First-principles data

Calculations on a Si vacancy with 2 N in place of 2 C beside it near the interface of SiO2 on the polar faces of 4H-SiC (3.2 Å into the 4H-SiC from interface 1, the Si face, (0001), of 4H-SiC against SiO2) with TASK (remark: one site in one model; shallow levels aren't counted; a broken-symmetry spin state) yield a lowest-formation-energy charge state with the Fermi level at the valence band edge of 4H-SiC of 0.00 e and an equilibrium charge state at EF = EC in 4H-SiC of -2 e.